First-principles data

crystal & space group & case & theory & result \\
\hline
tetragonal Fe5GaIn2 & P4/mmm & under 10 GPa pressure & r2SCAN & net magnetization 1.6 μ_B/atom \\
Co5Ge & Cmmm & - & LDA & formation energy -0.1 eV/atom \\
C14H10Cl4FeO2S7 & P-1 & - & r2SCAN+D3(BJ) & net magnetization 0.1 μ_B/atom \\
tetragonal GaMgPt & I4mm & - & PBEsol & mean atomic volume 16 A^3/atom \\